DFT results

Compound, System, Method, Remark, Result
hydroxylated (1̄11)-oriented monoclinic HfO₂ surface with 2.3 × 10¹⁴ terminal and 2.3 × 10¹⁴ bridging OH per cm², "band of the symmetric C-O stretch of O bonded to C and Hf (mixed with the C-C stretch of C bonded to C and two O; one mode per cell) at the reacting site after the step OH* + CF3COOH → O2CCF3* + H2O, simulation cell of 1.3 nm²", DFT (PBEsol), not checked against measurements; the product may have lower forms, I_IR per cell (E ⊥ surface) 37 km/mol
(101) surface of α-cristobalite SiO₂ with 4.9 Q³ silanols/nm², "band of the bend of OH bonded to Si (mixed with the Si-O stretch of OH bonded to Si; motion of the slab's own bonds; the lower in wavenumber of 2 such; one mode per cell) at the reacting site before the step O-SiMe3* + BCl3 → O-BCl2* + SiMe3Cl (earlier: SiMe3(NMe2) binds at O-H and loses NMe2 as HNMe2), simulation cell of 1.6 nm²", rev-vdW-DF2, not checked against measurements, I_IR per cell (E ⊥ surface) 0.2 km/mol
amorphous InGaZnO₄ with 6.9 OH/nm², "band of the Ga-O stretch of O bonded to Ga and Si (mixed with the Si-O stretch of O bonded to Ga and Si; one mode per cell) at the reacting site after the step O-H* + SiH3(NiPr2) → O-SiH3* + HNiPr2, simulation cell of 1.2 nm²", DFT (PBEsol), "not checked against measurements; one small patch, and a learned potential made the glass; the product may have lower forms", I_IR per cell (E ⊥ surface) 3.0 km/mol
"hydroxylated α-Al2O3(0001), with 15.3 bridging OH per nm²", "band of the antisymmetric Si-C stretch of CH3 bonded to Si (mixed with the Al-O stretch of OH bonded to two Al; rock of CH3 bonded to Si; 2 modes per cell) at the reacting site before the step O-SiMe3* + ZnEt2 → O-ZnEt* + SiMe3Et (earlier: SiMe3(NMe2) binds at O-H and loses NMe2 as HNMe2), 1.4 nm² cell", DFT (PBEsol), "not checked against measurements; rough, from few k-points", total in-plane IR intensity per cell (both components added) 48 km/mol
a-Si₃N₄ with NH₂ and NH surface densities of 4.3 and 4.3 nm⁻², "band of the antisymmetric deformation of CH3 bonded to Si (6 modes per cell) at the reacting site after the step N-H* + SiMe3(NMe2) → N-SiMe3* + HNMe2, simulation cell of 1.2 nm²", r²SCAN+rVV10, "not checked against measurements; one small patch, and a learned potential made the glass; the product may have lower forms", I_IR per cell (E ⊥ surface) 5.3 km/mol
bare Ru(0001), "band of the skeletal bend at N bonded to two C and two Ru (mixed with the antisymmetric Ru-N stretch of N bonded to two C and two Ru; skeletal bend at Ru bonded to N and 9 Ru; the lower in wavenumber of 2 such; one mode per cell) at the reacting site before the step SiMe3* → SiMe2* + Me* (earlier: SiMe3(NMe2) dissociates at its bond to NMe2), 1.0 nm² cell", rev-vdW-DF2, not checked against measurements, I_IR per cell (E ⊥ surface) 0.0 km/mol
"hydroxylated hexagonal La2O3(0001), with 10.0 OH per nm²", "band of the bend of OH bonded to Hf and La (mixed with the bend of OH bonded to three La; one mode per cell) at the reacting site after the step O-H* + O-HfCl3* → (O)2HfCl2* + HCl (earlier: HfCl4 binds at O-H and loses Cl as HCl), 1.2 nm² cell", DFT (PBEsol), "not checked against measurements; one of several forms of this termination; the product may have lower forms; rough, from few k-points", total in-plane IR intensity per cell (both components added) 98 km/mol
clean Mo(110), "band of the antisymmetric deformation of CH3 bonded to three Mo (the higher in wavenumber of 2 such; one mode per cell) at the reacting site before the step Me* → CH2* + H* (earlier: Me is adsorbed alone), simulation cell of 1.1 nm²", r²SCAN+rVV10, not checked against measurements, I_IR per cell (E ⊥ surface) 0.0 km/mol
"Si(111), with one OH on each top Si atom", "band of the rock of CH3 bonded to Si (mixed with the antisymmetric Si-C stretch of CH3 bonded to Si; the 2nd highest in wavenumber of 3 such; 2 modes per cell) at the reacting site after the step O-H* + SiMe3(NMe2) → O-SiMe3* + HNMe2, 1.2 nm² cell", r²SCAN+rVV10, not checked against measurements; an idealized termination; the product may have lower forms, I_IR per cell (E ⊥ surface) 0.2 km/mol
TiN(100) (bare), "band of the antisymmetric C-H stretch of CH3 bonded to Si (4 modes per cell) at the reacting site after the step SiMe3Cl → SiMe3* + Cl*, simulation cell of 1.2 nm²", DFT (PBEsol), not checked against measurements; the product may have lower forms, I_IR per cell (E ⊥ surface) 3.1 km/mol
otherwise H-saturated 2×1 Si₀.₅Ge₀.₅(001) surface, "band of the symmetric Ge-H stretch of GeH3 bonded to Si (2 modes per cell) at the reacting site after the step Ge2H6(g) → GeH3* + GeH3* (at the two atoms of one dimer (bare Si and bare Si)), simulation cell of 2.5 nm²", DFT (PBEsol), not checked against measurements; the product may have lower forms, I_IR per cell (E ⊥ surface) 45 km/mol
Ge(110) covered with hydrogen except at the reacting site, "band of the Ge-H stretch of GeH bonded to three Ge (2 modes per cell) beside the reacting site before the step H2S(g) → SH* + H* (at two bonded surface atoms (bare Ge and bare Ge)), simulation cell of 1.4 nm²", rev-vdW-DF2, not checked against measurements, I_IR per cell (E ⊥ surface) 31 km/mol